Simulation summary

compound	symmetry	system	theory	result
LaNi2Ge2	I4/mmm	(103) surface, ending in Ni over Ge	DFT (r2SCAN)	surface relaxation Δz of the outer Ni atoms (relative to the slab center, outward positive) -0.51 Å
PbSe2 (lead diselenide)	C2/m, monoclinic	(110) surface plane, top layer Se, then Pb	r2SCAN+rVV10	surface relaxation Δz of the outer Se atoms (relative to the slab center, outward positive) -0.30 Å
TlBaVO4	Pnma	(101) surface, ending in 2 O over Tl	DFT (r2SCAN)	surface relaxation Δz of the outer O atoms (relative to the slab center, outward positive) -0.09 Å
HfNb2C2	Immm	(001) surface, ending in half a plane of Hf over C	DFT (r2SCAN)	surface relaxation Δz of the outer Hf atoms (relative to the slab center, outward positive) -0.20 Å
Y3Pd5(110) surface	Cmcm, orthorhombic	top layer a half layer of Pd, then Y	DFT (r2SCAN)	surface relaxation Δz of the outer Pd atoms (relative to the slab center, outward positive) -0.51 Å
Bi2CoO3(SO4)	Pbcm	(100) surface, ending in half a plane of O over S, half a plane of O and 2 O	r2SCAN+U+rVV10	surface relaxation Δz of the outer O atoms (relative to the slab center, outward positive) -0.05 Å
MgTe (magnesium telluride)	P42/mnm, tetragonal	(110) surface plane, top layer a half layer of Mg2Te2, then Mg	r2SCAN+rVV10	surface relaxation Δz of the outer Te atoms (relative to the slab center, outward positive) -0.34 Å; surface relaxation Δz of the outer Mg atoms (relative to the slab center, outward positive) -0.85 Å
beta-yttrium pyrosilicate(010) surface	C2/m, monoclinic	top layer Y, then 2 O	DFT (r2SCAN)	surface relaxation Δz of the outer Y atoms (relative to the slab center, outward positive) -0.24 Å
Rb5InPb8(01-12) surface	R-3m, rhombohedral	top layer Rb (out of RbPb), then Pb (out of RbPb) and Rb	DFT (r2SCAN)	surface relaxation Δz of the outer Rb atoms (relative to the slab center, outward positive) -0.26 Å
BaGa4	I4/mmm	(001) surface, ending in half a plane of Ba over Ga	DFT (r2SCAN)	surface relaxation Δz of the outer Ba atoms (relative to the slab center, outward positive) -0.14 Å
C2H3KS3	P21/c	(100) surface, ending in H over 2 H, C and 2 S	r2SCAN+rVV10	surface relaxation Δz of the outer H atoms (relative to the slab center, outward positive) -0.02 Å
MoNiP2	P63/mmc	(10-14) surface, ending in P over P and Mo2Ni2	DFT (r2SCAN)	surface relaxation Δz of the outer P atoms (relative to the slab center, outward positive) -0.01 Å
β-Ga2Se3	Cc	(010) surface, ending in half a plane of Ga2Se2 over GaSe	DFT (r2SCAN)	surface relaxation Δz of the outer Se atoms (relative to the slab center, outward positive) -0.18 Å; surface relaxation Δz of the outer Ga atoms (relative to the slab center, outward positive) -1.17 Å
Mn3Fe4V6O24(010) surface	P-1, triclinic	top layer O (out of FeO3), then FeO2 (out of FeO3) and V	r2SCAN+U	surface relaxation Δz of the outer O atoms (relative to the slab center, outward positive) -0.13 Å
CrRh3	Pm-3m	(111) surface, ending in CrRh3 over CrRh3	DFT (r2SCAN)	surface relaxation Δz of the outer Cr atoms (relative to the slab center, outward positive) -0.02 Å; surface relaxation Δz of the outer Rh atoms (relative to the slab center, outward positive) -0.06 Å
Ba3NiAu	C2/m	(20-1) surface, ending in Ba over Ba, Ba and Ni	r2SCAN+rVV10	surface relaxation Δz of the outer Ba atoms (relative to the slab center, outward positive) -0.06 Å